Calculated properties

Calculations on Pd₄PtMg (space group #65) with EAM (force field) yield a lowest zone-center optical phonon frequency (negative if imaginary) of 92.68 1/cm.
With GGA-PBEsol, we obtain for Al3B2As5 (space group Imm2) a lowest zone-center optical phonon frequency (negative if imaginary) of 71.74 1/cm.
With GGA-PBEsol, we obtain for Sr₂Ca₂SbBiO (space group #107) a lowest zone-center optical phonon frequency (negative if imaginary) of 63.17 1/cm.
Calculations on CuPtMg₄ (space group #97) with PET-OMat-S (machine-learned potential) yield a lowest zone-center optical phonon frequency (negative if imaginary) of 118.4 1/cm.